{"compound": "acidic hydrolysis of Si(OH)3-OH at the Si-O bond by H3O⁺ in aqueous solution", "system": "4 extra explicit H2O, [etchant] = 1 M, associative pathway", "method": "B3LYP-D4/C-PCM", "remark": "this method missed its lab check; probably too high, as the hydronium must stay beside the bond", "G(top) − G(bottom) at 25 °C for the two points that set the ωB97M-V barrier [kJ/mol]": 76.2}